Calculated properties

compound, symmetry, experimental value, method, DMC cohesive energy [eV per atom]
LiCl, P6₃/mmc, LiCl (Fm-3m): cohesive energy = 3.4 eV per atom, diffusion Monte Carlo on cohesion (with LDA's fixed nodes), 3.57
SiS₂, P2₁/c, SiS2 (Ibam): cohesive energy = 4.21 eV per atom (heats of formation), diffusion Monte Carlo on cohesion (with LDA's fixed nodes), 4.29
rhombohedral B₄C, R3̄m, cohesive energy = 3020 kJ/mol, diffusion Monte Carlo on cohesion (with LDA's fixed nodes), 6.36
beta-KrF2, P42/mnm, -, diffusion Monte Carlo on cohesion (with LDA's fixed nodes), 0.470
SbB₃O₆, C2, -, diffusion Monte Carlo on cohesion (with LDA's fixed nodes), 6.04
cristobalite-type BAsO₄, I4̄, -, diffusion Monte Carlo on cohesion (with LDA's fixed nodes), 5.28
Na₂TeI₆, P2₁/c, -, diffusion Monte Carlo on cohesion (with LDA's fixed nodes), 2.10
Sb₄B₁₉O₂N₁₇Br₅F, P1, -, diffusion Monte Carlo on cohesion (with LDA's fixed nodes), 5.94
CsRb₂As, Fm3̄m, -, diffusion Monte Carlo on cohesion (with LDA's fixed nodes), 1.74
Se₄Br₂, C2, -, diffusion Monte Carlo on cohesion (with LDA's fixed nodes), 2.11
Sb₂TeS₂, R3m, -, diffusion Monte Carlo on cohesion (with LDA's fixed nodes), 2.93
anti-Ruddlesden–Popper Ba4As2O, I4/mmm, -, diffusion Monte Carlo on cohesion (with LDA's fixed nodes), 4.09